DFT results

Mg3MoN4 (Pmn21) by r2SCAN -> elastic constant C11 224 GPa, elastic constant C12 102 GPa, elastic constant C13 92.9 GPa, elastic constant C22 222 GPa, elastic constant C23 92.1 GPa, elastic constant C33 157 GPa
La3MnInS7 (P63) by r2SCAN and HSE06 -> elastic constant C11 99.9 GPa, elastic constant C12 32.7 GPa, elastic constant C13 40.9 GPa, elastic constant C33 64.3 GPa, elastic constant C44 31.3 GPa
Zn4MnSe5 (Cm) by r2SCAN and PBEsol+U -> elastic constant C44 31.8 GPa, elastic constant C55 26.6 GPa, elastic constant C66 19.7 GPa, elastic constant C15 3.3 GPa, elastic constant C25 7.5 GPa, elastic constant C35 -10.7 GPa
BaGe4O9 (barium tetragermanate) (P321) by r2SCAN -> elastic constant C11 156 GPa, elastic constant C12 68.8 GPa, elastic constant C13 65.0 GPa, elastic constant C33 183 GPa, elastic constant C44 52.3 GPa, elastic constant C14 3.8 GPa